DFT results

Formula, Symmetry, Method, Result
CrWNi10, Cm, r²SCAN, DOS near EF (about ±0.4 eV) 1.153 states/eV per atom; spin polarization ratio near the Fermi energy -31.86 %; largest atomic spin magnetic moment 2.127 μ_B
Ti3WCu2, P4/mmm, PET-MAD-S 1.6 (machine-learned potential), formation energy per atom -0.04 eV per atom